Calculated properties

Calculations on the (001) surface of TeO3 (C2/m) (ending in 3 O over 2 Te, from the bulk band edges) with r2SCAN+rVV10 yield a valence band maximum below the vacuum level of 9.50 eV.
With r2SCAN+rVV10 with HSE06 band edges, we obtain for Sb on the Te site (Sb_{Te}) in NiAs-type magnesium telluride a (2+/+) double donor level above the valence band of 0.07 eV, a (2+/+) double donor level below the conduction band of 1.44 eV, a (0/−) acceptor level above the valence band of 0.54 eV and a (0/−) acceptor level below the conduction band of 0.97 eV.
With hybrid DFT (HSE06), we obtain for Mg on Hf's site next to Sr on Hf's site in HfZrO4 (Pc) (an ordered alloy) (remark: the host may rearrange around Mg_Hf–Sr_Hf(-2)) a defect magnetic moment μ in the q = -2 state of 0 Bohr magnetons.
With r2SCAN+rVV10, we obtain for Ca2GaPt (R3m, no. 160) a N(E_F) with SOC of 0.61 per eV per atom.
With hybrid DFT (HSE06), we obtain for a C–S defect pair (C_{B}–S_{N}) in boron nitride (F-43m, no. 216) (remark: C_B–S_N(-2) can rearrange into a lower defect; C_B–S_N(-2) has rearranged away from the named sites; C_B–S_N can rearrange into a lower defect; shallow levels aren't counted) a lowest stable q of -2 e.
Calculations on an interstitial H atom (H_{i}) in pirquitasite (silver zinc tin sulfide) (I-4, no. 82) with r2SCAN with HSE06 band edges yield a (+/−) transition level above the valence band of 1.49 eV and a (+/−) transition level below the conduction band of 0.14 eV.
Calculations on a random substitutional alloy of LaRh0.25Ti0.75O3 (Pnma, no. 62) with r2SCAN+U yield a mean Ti–O NN distance of 2.02 Å and a mean Rh–O NN distance of 2.21 Å.
With r2SCAN+rVV10 with HSE06 band edges, we obtain for an Al vacancy (V_{Al}) in Al2Mg2S5 (P-3m1, no. 164) (in the growth that favours it most) (remark: further charges may be stable) a formation energy (charge +1, Fermi level at VBM) of 1.15 eV, a formation energy (charge 0, Fermi level at VBM) of 1.95 eV, a formation energy (charge -1, Fermi level at VBM) of 2.80 eV, a formation energy (charge -2, Fermi level at VBM) of 4.29 eV and a formation energy (charge -3, Fermi level at VBM) of 5.70 eV.
With DFT (r2SCAN), we obtain for an O–Si defect pair (O_{P}–Si_{In}) in zinc blende indium(III) phosphide (F-43m, no. 216) a complex binding energy (O_{P}⁺ + Si_{In}⁺ ⇌ (O_{P}-Si_{In})²⁺, > 0 is attractive) of 0.05 eV.
Calculations on HfSe4Zr (C2/m, no. 12) with r2SCAN+rVV10 yield an energy per unit area required to peel a layer from the bulk of 16.6 meV/Å², an energy per atom required to isolate a layer from the bulk of 68 meV atom⁻¹ and an exfoliation energy from a more stable stacking of 18.9 meV/Å².
Calculations on interstitial S in Zn2TeS (Cm) with r2SCAN with HSE06 band edges (remark: further charges may be stable) yield a (0/2−) transition level above the valence band of 1.85 eV and a (0/2−) transition level below the conduction band of 0.25 eV.
Calculations on a Se vacancy (V_{Se}) in Ba5SSe4 (Immm, no. 71) (site 4j at 0.5 0 0.3) with r2SCAN+rVV10 with HSE06 band edges (remark: further charges may be stable) yield a (2+/+) double donor level above the valence band of 1.55 eV, a (2+/+) double donor level below the conduction band of 1.29 eV, a (+/0) donor level above the valence band of 2.77 eV and a (+/0) donor level below the conduction band of 0.07 eV.
With DFT (r2SCAN), we obtain for the (100) surface of MgZr2Ti (P4/mmm) (ending in 2 Zr over MgTi and, on the other side, ending in MgTi over 2 Zr) a mean E_surf of 1.74 J/m^2 and an isotropic part of the mean tensile surface stress of 1.7 N/m.
Calculations on the (010) face of Al6Co5Mn (Cmmm, no. 65) (terminated by Co2Al2 over MnCoAl2) with DFT (r2SCAN) yield a work function Φ of 4.71 eV.
With r2SCAN+rVV10, we obtain for PS4V (C2/m, no. 12) a single-layer thickness (outermost atoms, center to center) of 2.61 Å, a relaxation strain of the exfoliated layer of 0.0 %, a repeat distance per layer in the bulk of 5.66 Å and a minimum interlayer atom–atom distance of 3.57 Å.
With DFT (r2SCAN), we obtain for the (0001) face of MgN2Zn2 (P-3m1, no. 164) (terminated by Zn over N) a position of filled surface states above the valence band edge of 0.11 eV and an isotropic surface stress f (tensile positive) of 2.3 N/m.